Compound & Space group & Method & Atomic volume [Å3/atom] \\
\hline
Fr2NaCu2Cl6 & C2/m, #12 & r2SCAN+rVV10 & 28.5 \\